Hf₀.₅Zr₀.₅O₂/SiO₂ gate stack on Si(001), O atom (bonded to 2 Si at 1.62 to 1.69 Å with an angle of 140°; 3.4 Å from the defect's centre; 1.0 Å into the amorphous SiO2 from the Si/SiO2 interface at the channel's upper face) at a Si dangling bond (backed by three Si) (charge -1; 0.2 Å into the Si from the Si/SiO2 interface at the channel's upper face) in a stack / PBEsol ΔSCF on HSE06 geometries (remark: atoms' shifts narrowly missed their lab check; one small model of the interface) / O 1s core-level shift (CLS) referenced to the same atom in the defect-free cell: -0.44 eV / initial-state component of the O 1s CLS vs. the same atom in the defect-free cell: -0.45 eV / final-state term of ΔE_B(O 1s) relative to the same atom in the defect-free model: 0.01 eV
amorphous Al₂O₃/amorphous In₃GaZn₂O₈ heterostructure, O atom (bonded to 1 H at 0.99 Å, 1 Zn at 2.00 Å and 2 In at 2.17 to 2.18 Å; bonded to the added H; 7.3 Å into the amorphous In3GaZn2O8 from the interface) at interstitial H (charge +1; 6.8 Å into the amorphous In3GaZn2O8 from the interface) in a stack / HSE06 ΔSCF (remark: atoms' shifts narrowly missed their lab check; one small model of the interface) / O 1s core-level shift (CLS) referenced to the same atom in the defect-free cell: 2.57 eV
amorphous In-Ga-Zn-O (In:Ga:Zn = 2:3:1), O atom (neighbours Ga at 1.82 Å (which has 4 O), In at 2.06 Å (6 O), In at 2.20 Å (4 O); 2.41 Å from the defect) at an O vacancy with one H 2.6 Å away (charge -1; as H on metal; the missing O was bonded to 3 In; the metals nearest to the vacant site are In at 1.5 Å, In at 2.0 Å, In at 2.3 Å, Ga at 3.1 Å and Zn at 3.2 Å) / r²SCAN ΔSCF (remark: not checked against measurements; a learned potential made the glass; metals trap two of the electrons, and in HSE06 such forms are almost never as stable as charge +1; without the cell's charged background, about 0.2 eV higher per unit of positive charge) / O 1s binding energy relative to the average for oxygen in the defect-free film: -0.72 eV
amorphous Al₂O₃/amorphous InGaZnO₄ heterostructure, O atom (bonded to 3 Ga at 1.87 to 1.95 Å; 3.5 Å from the defect's centre; 3.9 Å into the amorphous InGaZnO4 from the interface) at N on O's site with added H (charge 0; 0.7 Å into the amorphous InGaZnO4 from the interface) in a stack / HSE06 ΔSCF (remark: atoms' shifts narrowly missed their lab check; one small model of the interface; includes a wider rearrangement of the stack) / O 1s binding energy shift relative to the average inside the defect-free amorphous InGaZnO₄: 0.51 eV
hydroxylated α-Al2O3(0001), with 5.1 terminal OH and 5.1 bridging OH per nm², O atom (bonded to H and C, and to Al of the surface; donating an H bond to O) of intact adsorbed EtOH, coverage 0.73 per nm² / PBEsol ΔSCF on r²SCAN+rVV10 geometries (remark: not checked against measurements; a bond of the surface opens) / O 1s core-level shift relative to O bonded to H and C in gaseous EtOH: 1.01 eV
a-InGaO (In:Ga = 2:1), hydroxyl's O at an O vacancy holding two H (charge +2) / LAK ΔSCF on r²SCAN geometries (remark: a learned potential made the glass; without the cell's charged background, about 0.2 eV higher per unit of positive charge; some sites include a lasting rearrangement of the glass) / O 1s BE shift vs. the defect-free film's O mean (average of 8 sites): 1.69 eV / O 1s BE shift vs. the defect-free film's O mean (lowest of 8 sites): 1.19 eV / O 1s core-level shift (CLS) from the mean O 1s BE of the defect-free film, maximum across 8 sites: 2.42 eV
H-terminated Ge(100)-(2×1) (one H per dimer atom), O atom (in OH; bonded to H, and to Ge of the surface) of reacted atomic O (turned into OH (with H from the slab, on Ge)), surface coverage 0.78 nm⁻² / HSE06 ΔSCF on r²SCAN+rVV10 geometries (remark: not checked against measurements; other products may be lower) / O 1s BE shift from O with 2 bonded H neighbors in H₂O vapor: -4.01 eV
HfO₂/SiO₂ gate stack on Si(001), O atom (bonded to 2 Si at 1.61 to 1.65 Å with an angle of 135°; 2.6 Å from the defect's centre; 0.6 Å into the Si from the Si/SiO2 interface at the channel's upper face) at interstitial O (charge 0; 1.4 Å into the amorphous SiO2 from the Si/SiO2 interface at the channel's upper face) in a stack / PBEsol ΔSCF on HSE06 geometries (remark: atoms' shifts narrowly missed their lab check; one small model of the interface; atoms move off their sites; includes this model's interface dipole) / O 1s XPS chemical shift from the mean line inside the amorphous SiO₂ on the top face of the channel in the defect-free stack: -1.03 eV / initial-state effect on the O 1s core-level shift relative to the mean O 1s line of pristine amorphous SiO₂ on the channel's upper face: -0.08 eV / ΔE_FS(O 1s) relative to the mean line in defect-free amorphous SiO₂ on the channel's upper face: -0.95 eV